First-principles data

α-quartz SiO2(10-10) with 7.6 vicinal silanols per nm², etch step (*O)3Si(OH) + HF(g) + HF(g) → (*O)3SiF + HF(g) + H2O(g) (HF replacing OH, with a second HF as the proton's relay), periodic slab with a lateral area of 1.31 nm² by transition-state theory on HSE06-D3(BJ)//r2SCAN+rVV10 (remark: r2SCAN+rVV10 missed its lab check on barriers; the products lie above the transition state) => log10 of the rate constant of crossing the barrier in s⁻¹ (from the adsorbed state, 25 °C) -7.4, log10 of the rate constant of crossing the barrier in s⁻¹ (from the adsorbed state, 250 °C) 0.9, log10 of the rate constant of crossing the barrier in s⁻¹ (from the adsorbed state, 600 °C) 5.3
H-terminated Si(100)-(2×1), one H per dimer atom, etch step (*Si)2(*SiH)SiH + HF(g) + H2O(g) → (*Si)2SiHF + *SiH2 + H2O(g) (HF breaking the Si-Si dimer bond, with H2O as the proton's relay), lateral cell area of 1.18 nm² by transition-state theory on ωB97M-V//r2SCAN+rVV10 (remark: r2SCAN+rVV10 missed its lab check on barriers) => log10 of the rate constant of crossing the barrier in s⁻¹ (from the adsorbed state, 25 °C) -11.4, log10 of the rate constant of crossing the barrier in s⁻¹ (from the adsorbed state, 250 °C) -2.0, log10 of the rate constant of crossing the barrier in s⁻¹ (from the adsorbed state, 600 °C) 3.0
Ge(001)-(2×1)-Cl surface, reaction Si (second layer) + Ge (top layer) → Si (top layer) + Ge (second layer) (direct exchange between the top two layers; the two bonded atoms swap places directly, with no adatom or vacancy to help), 2.56 nm² slab cell by transition-state theory on HSE06-D3(BJ)//r2SCAN+rVV10 (remark: not checked against measurements) => log10 of the rate constant of crossing the barrier in s⁻¹ (300 °C) -9.9, log10 of the rate constant of crossing the barrier in s⁻¹ (400 °C) -6.4, log10 of the rate constant of crossing the barrier in s⁻¹ (500 °C) -3.8